DFT results

bare a-InGaZnO4 surface, surface Zn atom (bonded to 3 O, and to I of the adsorbate; 0.9 Å below the adsorbate-free surface's top heavy atom; one of 3 alike) beside reacted SiH2I2 (split into H2ISi (on O) and I (on Zn)), areal coverage of 0.86 per square nanometer | HSE06 ΔSCF on r2SCAN+rVV10 geometries (remark: its lab check passed, but had no case like this; one small patch, and a learned potential made the glass; its calibration, in a metal, may not carry over; other products may be lower) | core-level Zn 2p3/2 binding energy (from the vacuum level of the adsorbate-free surface, calibrated to one measured line): 1028.11 eV
clean wurtzite ZnO(10-10), surface Zn atom (bonded to 3 O, and to N of the adsorbate; 0.1 Å above the adsorbate-free surface's top heavy atom; one of 3 alike) beside the adsorbed product of the step Hf(NMe2)3* → Hf(NMe2)2* + NMe2* (earlier: Hf(NMe2)4 dissociates at its bond to NMe2), areal coverage of 0.75 per square nanometer | r2SCAN ΔSCF on r2SCAN+rVV10 geometries (remark: its lab check passed, but had no case like this; its calibration, in a metal, may not carry over; the product may have lower forms) | core-level Zn 2p3/2 binding energy (from the vacuum level of the adsorbate-free surface, calibrated to one measured line): 1026.41 eV